First-principles data

1. PrCe2K3S6 in C2/m, #12: HSE06 (remark: 4f levels left out) calculated band gap Eg 2.90 eV
2. MoBaRbF6 in P-31c, #163: r²SCAN+U calculated band gap Eg 4.07 eV
3. C30H44N2O4 in P-1, #2: r²SCAN+rVV10 calculated band gap Eg 3.03 eV
4. Al3AsTe3 in Cm, #8: HSE06 calculated band gap Eg 1.20 eV
5. Al2HfSc in Cmmm, #65: r²SCAN calculated band gap Eg 0.00 eV
6. WNbO5 in C2/c, #15: HSE06 calculated band gap Eg 1.05 eV
7. GaCu3S4 in I-42m, #121: HSE06 calculated band gap Eg 0.00 eV
8. CdAg3Na3Cl8 in R-3m, #166: HSE06 calculated band gap Eg 4.15 eV
9. La4Ir3Ga16 in P4/mmm: r²SCAN calculated band gap Eg 0.00 eV
10. Np2LaLiO8 in Cmmm, #65: HSE06 calculated band gap Eg 3.36 eV
11. NaTlWS4 in P21/m: r²SCAN+rVV10 calculated band gap Eg 2.04 eV
12. NpK3Sb2Se6 in C2/m, #12: HSE06 calculated band gap Eg 2.00 eV
13. SrMn2AsP in I4mm: HSE06 calculated band gap Eg 1.06 eV
14. Hf2CaSrO6 in Pmc21, #26: HSE06 calculated band gap Eg 6.01 eV
15. VTi5Se10 in P-1, #2: r²SCAN calculated band gap Eg 0.00 eV
16. C15H16N2O5 in P21, #4: HSE06 calculated band gap Eg 3.64 eV